First-principles data

Compound & Space group & Functional & Lattice constant a [Å] & Lattice constant c [Å] & Density [g/cm³] & Mean distance to the nearest neighbour [Å] & Shortest distance between two atoms [Å] \\
\hline
ordered In0.5Ga0.5P & #156 & DFT-PBE & 4.040 & 6.675 & 4.337 & 2.437 & 2.387 \\